DFT results

When a potassium–magnesium defect pair (K_i–Mg_Si) in alpha-quartz SiO2 [P3221] (in its lowest form at each charge) is calculated with HSE06 (remark: the supercell may bias an open shell's anisotropy; depends on the cell's size; it may have changed its form; not checked against measurements), the formation enthalpy change of the defect in charge state 0 with +2% equibiaxial strain in the (001) plane is -391 meV.

When a scandium–beryllium defect pair (ScSi–BeSi) in 4H-SiC (in its lowest form at each charge) is calculated with HSE06 (remark: it may have changed its form; not checked against measurements), the change in defect formation energy at +2% biaxial strain in the (001) plane for charge state -1, with the Fermi level at the VBM is -228 meV.

When a scandium–fluorine defect pair (ScGa–FN) in GaN (in its lowest form at each charge) is calculated with HSE06 (remark: it may have changed its form; not checked against measurements), the formation enthalpy change of the defect in charge state 0 with +2% equibiaxial strain in the (001) plane is -468 meV.